With RPBE on rescaled r2SCAN geometries, we obtain for mode I cleavage on (100) in TaN (Fm-3m) (cleaved between atomic layers 2.20 Å apart, each surface terminated by both Ta and N) (remark: not checked against measurements; may be of another magnetic state; in r2SCAN the structure is unstable, or nearly so, even before it's strained; the slab has begun to turn into another phase) a rigid work of separation (both faces together, unrelaxed) of 2.93 J/m².

With r2SCAN+rVV10 on r2SCAN geometries, we obtain for mode I cleavage on (010) in ZrO2 (P21/c) (isostructural with baddeleyite, a < b < c, beta = 99 deg, cleavage plane between adjacent O layers 0.08 Å apart in the bulk) (remark: not checked against measurements) a rigid work of separation (both faces together, unrelaxed) of 6.28 J/m² and a peak traction (in rigid separation, estimated at r2SCAN's peak opening) of 43.8 GPa.